Calculated properties

crystal & system & functional & remark & result \\
\hline
amorphous indium gallium oxide with an atomic In:Ga ratio of 1:5 & Ga atom (bonded to 4 O; 3.21 Å from the defect) at an O vacancy with one H 4.1 Å away (charge +1; as H on metal; the missing O was bonded to 3 Ga; the metals nearest to the vacant site are Ga at 2.2 Å, Ga at 2.6 Å, Ga at 2.9 Å, Ga at 3.1 Å and Ga at 3.1 Å) & r2SCAN & such values missed their lab check; a learned potential made the glass & ⁷¹Ga C_Q 15.3 MHz; electric-field-gradient (EFG) asymmetry η 0.62 \\
dissociation of adsorbed SiH$_{2}$I$_{2}$ into adsorbed SiH$_{2}$I and adsorbed I on the Si-terminated (011) surface of IrSi (b < a < c setting) precovered with 5.1 F per nm² & A = 1.57 nm² & r2SCAN+rVV10//rev-vdW-DF2 & the same calculation in rev-vdW-DF2 missed its lab check on clean surfaces' barriers; any barrier to entering the layer is left out & saddle-point energy with respect to the gaseous reactant -0.45 eV \\